{"compound": "V2Mn4GeSi", "space_group": "P4/mmm", "system": "P4/mmm order with 33% unlike pairs", "method": "r²SCAN+rVV10", "remark": "doubtful: it includes the strain energy of another functional's geometry", "energy measured from that of the P4/mmm ordering with an unlike-pair fraction of 100% [meV atom⁻¹]": 181.8}
{"compound": "MgMnRu4Ga2", "space_group": "Immm", "method": "r²SCAN", "remark": "doubtful: it includes the strain energy of another functional's geometry", "energy measured from that of the P4/mmm ordering with an unlike-pair fraction of 100% [meV atom⁻¹]": 2.971}
{"compound": "Rh4CuZnGa2", "space_group": "I4mm", "method": "vdW-DF-C09", "remark": "doubtful: it includes the strain energy of another functional's geometry", "energy measured from that of the P4/mmm ordering with an unlike-pair fraction of 100% [meV atom⁻¹]": 17.55}
{"compound": "MgHfRh4Zn2", "space_group": "I4mm", "method": "OFR2", "remark": "doubtful: it includes the strain energy of another functional's geometry", "energy measured from that of the P4/mmm ordering with an unlike-pair fraction of 100% [meV atom⁻¹]": -4.693}
{"compound": "ScTiCu4In2", "space_group": "P4/mmm", "system": "P4/mmm order with 67% unlike pairs", "method": "SevenNet-l3i5 (machine-learned potential)", "energy measured from that of the P4/mmm ordering with an unlike-pair fraction of 100% [meV atom⁻¹]": 158.7}
{"compound": "TiNi4Zn2Ge", "space_group": "Immm", "method": "TM", "remark": "doubtful: it includes the strain energy of another functional's geometry", "energy measured from that of the P4/mmm ordering with an unlike-pair fraction of 100% [meV atom⁻¹]": -3.078}
{"compound": "Sr4CuAuAs2", "space_group": "P4/mmm", "system": "P4/mmm order with 33% unlike pairs", "method": "PBEsol", "energy measured from that of the P4/mmm ordering with an unlike-pair fraction of 100% [meV atom⁻¹]": 104.9}
{"compound": "Ru2CoNiAl4", "space_group": "Immm", "method": "SCAN", "remark": "doubtful: it includes the strain energy of another functional's geometry", "energy measured from that of the P4/mmm ordering with an unlike-pair fraction of 100% [meV atom⁻¹]": 8.837}